Calculated properties

Cu(111) (clean surface), surface Cu atom (bonded to 9 Cu, and to C of the adsorbate; 0.1 Å above the adsorbate-free surface's top heavy atom; one of 3 alike) beside intact adsorbed CH2, adsorption density 1.14 nm⁻²; r2SCAN+rVV10; shortest bond length Cu-Cu: 2.49 Å; longest bond length Cu-Cu: 2.61 Å; bond length Cu-C (to the adsorbate): 2.01 Å